DFT results

Compound; System; Method; Remark; Result
anatase TiO2 supercell of 16 formula units containing 2 N substituted for O and 1 O vacancy; lowest-energy configuration found, zero stress, space group Pm; DFT (PBEsol); not checked against measurements; "frequency of the lowest optical mode at Γ in the 47-atom cell without LO-TO splitting 58 1/cm; highest long-wavelength optical phonon frequency (47-atom cell, no longitudinal-transverse splitting) 994 1/cm"
rock-salt MgO with 2 Be for Mg in 16 formula units; one quasi-random cell, (111) film at -1% biaxial strain, space group P1; DFT (PBEsol); not checked against measurements; "frequency of the lowest optical mode at Γ in the 32-atom cell without LO-TO splitting 200 1/cm; highest long-wavelength optical phonon frequency (32-atom cell, no longitudinal-transverse splitting) 829 1/cm"
anatase TiO2 with 2 N for O and 1 O vacancy in 8 formula units; lowest arrangement found, stress-free, space group C2/m; DFT (PBEsol); not checked against measurements; "frequency of the lowest optical mode at Γ in the 23-atom cell without LO-TO splitting 49 1/cm; highest long-wavelength optical phonon frequency (23-atom cell, no longitudinal-transverse splitting) 940 1/cm"
anatase TiO2/SnO2 (001) superlattice; 2 and 2 cation planes in turn, stress-free, space group Pmma; DFT (PBEsol); not checked against measurements; "frequency of the lowest optical mode at Γ in the 24-atom cell without LO-TO splitting 36 1/cm; highest long-wavelength optical phonon frequency (24-atom cell, no longitudinal-transverse splitting) 784 1/cm"
anatase TiO2/ZrO2 (100) superlattice; P21/m symmetry, alternating blocks of 1 and 1 cation planes, mechanically free; DFT (PBEsol); not checked against measurements; "frequency of the lowest optical mode at Γ in the 24-atom cell without LO-TO splitting 50 1/cm; highest long-wavelength optical phonon frequency (24-atom cell, no longitudinal-transverse splitting) 804 1/cm"
Ruddlesden-Popper Sr3Ti2O7; (001) film at +3% biaxial strain, space group Cmc21; DFT (PBEsol); not checked against measurements; "frequency of the lowest optical mode at Γ in the 24-atom cell without LO-TO splitting 79 1/cm; highest long-wavelength optical phonon frequency (24-atom cell, no longitudinal-transverse splitting) 772 1/cm"
(Mg, Ta) co-doped rutile TiO2 with 1 Mg and 2 Ta on Ti sites in 16 formula units; space group Cm, lowest-energy configuration sampled, fully relaxed at zero pressure; DFT (PBEsol); "not checked against measurements; the rutile cell can't hold a distortion that may lower it"; "frequency of the lowest optical mode at Γ in the 48-atom cell without LO-TO splitting 58 1/cm; highest long-wavelength optical phonon frequency (48-atom cell, no longitudinal-transverse splitting) 848 1/cm"
Ruddlesden-Popper Ca2ZrO4; (001) film at 0% biaxial strain, space group Pbca; DFT (PBEsol); not checked against measurements; "frequency of the lowest optical mode at Γ in the 28-atom cell without LO-TO splitting 81 1/cm; highest long-wavelength optical phonon frequency (28-atom cell, no longitudinal-transverse splitting) 726 1/cm"
Hf-alloyed SrTiO3 perovskite with 1 Hf on the Ti sublattice per 4 formula units; (001)-oriented film under +3% biaxial strain, space group P2; DFT (PBEsol); "not checked against measurements; for one orientation of the dopants; its symmetry isn't settled"; "frequency of the lowest optical mode at Γ in the 20-atom cell without LO-TO splitting 14 1/cm; highest long-wavelength optical phonon frequency (20-atom cell, no longitudinal-transverse splitting) 816 1/cm"
Ruddlesden-Popper Ca2TiO4; stress-free, space group Pbca; DFT (PBEsol); not checked against measurements; "frequency of the lowest optical mode at Γ in the 28-atom cell without LO-TO splitting 91 1/cm; highest long-wavelength optical phonon frequency (28-atom cell, no longitudinal-transverse splitting) 791 1/cm"
rutile TiO2 with 1 Al for Ti and 1 interstitial H in 8 formula units; lowest arrangement found, (110) film clamped to the lattice of RuO2, space group P1; DFT (PBEsol); not checked against measurements; "frequency of the lowest optical mode at Γ in the 25-atom cell without LO-TO splitting 54 1/cm; highest long-wavelength optical phonon frequency (25-atom cell, no longitudinal-transverse splitting) 3175 1/cm"
perovskite compound LaLuO3; P21/m film in (001) orientation, strained +1% along both in-plane directions; DFT (PBEsol); not checked against measurements; "frequency of the lowest optical mode at Γ in the 20-atom cell without LO-TO splitting 75 1/cm; highest long-wavelength optical phonon frequency (20-atom cell, no longitudinal-transverse splitting) 631 1/cm"
Al-substituted rutile TiO2 with interstitial hydrogen (8-f.u. supercell, 1 Al_Ti, 1 H_i); most stable configuration found, (101)-oriented film pseudomorphic on IrO2, P1 symmetry; DFT (PBEsol); "not checked against measurements; for one orientation of the dopants"; "frequency of the lowest optical mode at Γ in the 25-atom cell without LO-TO splitting 40 1/cm; highest long-wavelength optical phonon frequency (25-atom cell, no longitudinal-transverse splitting) 3076 1/cm"
Ruddlesden-Popper Sr4Ti3O10 with 4 Ca for Sr in 2 formula units; lowest arrangement found, stress-free, space group Aea2; DFT (PBEsol); "not checked against measurements; the Ruddlesden-Popper cell can't hold tilts that may lower it"; "frequency of the lowest optical mode at Γ in the 34-atom cell without LO-TO splitting 62 1/cm; highest long-wavelength optical phonon frequency (34-atom cell, no longitudinal-transverse splitting) 807 1/cm"
(111) superlattice composed of the perovskites SrTiO3 and BaTiO3; 3 and 1 cation planes in turn, stress-free, space group Cm; DFT (PBEsol); "not checked against measurements; its symmetry isn't settled"; "frequency of the lowest optical mode at Γ in the 40-atom cell without LO-TO splitting 6 1/cm; highest long-wavelength optical phonon frequency (40-atom cell, no longitudinal-transverse splitting) 816 1/cm"
perovskite compound SrHfO3; coherent (001) layer, biaxial misfit strain u_m = +3%, Pnma phase; DFT (PBEsol); not checked against measurements; "frequency of the lowest optical mode at Γ in the 20-atom cell without LO-TO splitting 64 1/cm; highest long-wavelength optical phonon frequency (20-atom cell, no longitudinal-transverse splitting) 783 1/cm"
Ruddlesden-Popper phase Sr5Ti4O13; (001)-oriented film, in-plane lattice parameters fixed to those of SrRuO3, space group Cc (No. 9); DFT (PBEsol); "not checked against measurements; its symmetry isn't settled"; "frequency of the lowest optical mode at Γ in the 44-atom cell without LO-TO splitting 17 1/cm; highest long-wavelength optical phonon frequency (44-atom cell, no longitudinal-transverse splitting) 814 1/cm"
rutile TiO2 with 1 Ti replaced by Be and 1 oxygen vacancy in a supercell of 16 formula units; most stable configuration found, fully relaxed cell, P1 symmetry; DFT (PBEsol); "not checked against measurements; the rutile cell is partly reconstructed; the rutile cell can't hold a distortion that may lower it"; "frequency of the lowest optical mode at Γ in the 47-atom cell without LO-TO splitting 63 1/cm; highest long-wavelength optical phonon frequency (47-atom cell, no longitudinal-transverse splitting) 884 1/cm"
(Ga, W) co-doped rutile TiO2 with 2 Ga and 1 W on Ti sites in 8 formula units; most stable configuration found, fully relaxed cell, C2 symmetry; DFT (PBEsol); not checked against measurements; "frequency of the lowest optical mode at Γ in the 24-atom cell without LO-TO splitting 60 1/cm; highest long-wavelength optical phonon frequency (24-atom cell, no longitudinal-transverse splitting) 861 1/cm"
Hf-alloyed CaTiO3 perovskite with 2 Hf on the Ti sublattice per 8 formula units; one special quasirandom structure, stress-free, space group P21; DFT (PBEsol); not checked against measurements; "frequency of the lowest optical mode at Γ in the 40-atom cell without LO-TO splitting 41 1/cm; highest long-wavelength optical phonon frequency (40-atom cell, no longitudinal-transverse splitting) 820 1/cm"
rutile TiO2 with 2 Ti replaced by Y and 1 oxygen vacancy in a supercell of 8 formula units; (110) layer lattice-matched by strain to RuO2, lowest in energy of the arrangements tried, Cm space group; DFT (PBEsol); "not checked against measurements; the rutile cell is partly reconstructed; for one orientation of the dopants"; "frequency of the lowest optical mode at Γ in the 23-atom cell without LO-TO splitting 80 1/cm; highest long-wavelength optical phonon frequency (23-atom cell, no longitudinal-transverse splitting) 848 1/cm"
Ruddlesden-Popper phase Sr4Ti3O10; (001) film at -2% biaxial strain, space group Cmce; DFT (PBEsol); not checked against measurements; "frequency of the lowest optical mode at Γ in the 34-atom cell without LO-TO splitting 73 1/cm; highest long-wavelength optical phonon frequency (34-atom cell, no longitudinal-transverse splitting) 855 1/cm"
perovskite-phase CaTiO3 with La occupying 4 of the Ca sites and Al occupying 4 of the Ti sites in 8 formula units; one special quasirandom structure, stress-free, space group P1; DFT (PBEsol); not checked against measurements; "frequency of the lowest optical mode at Γ in the 40-atom cell without LO-TO splitting 68 1/cm; highest long-wavelength optical phonon frequency (40-atom cell, no longitudinal-transverse splitting) 795 1/cm"
lead-doped TiO2 anatase (1 Pb in place of titanium and 1 vacant oxygen site in 8 formula units); space group Cm, lowest-energy configuration sampled, fully relaxed at zero pressure; DFT (PBEsol); "not checked against measurements; the anatase cell is partly reconstructed"; "frequency of the lowest optical mode at Γ in the 23-atom cell without LO-TO splitting 49 1/cm; highest long-wavelength optical phonon frequency (23-atom cell, no longitudinal-transverse splitting) 923 1/cm"